Simulation summary

PBE run on C4 Ge1 Si4 Sn1 (space group #156), neutral Si vacancy (V_Si) (site 3 of 4), cell size N_atoms = 30 finished: average displacement of first-nearest-neighbor atoms away from the defect site = 0.276 Å, max. displacement of host atoms = 0.401 Å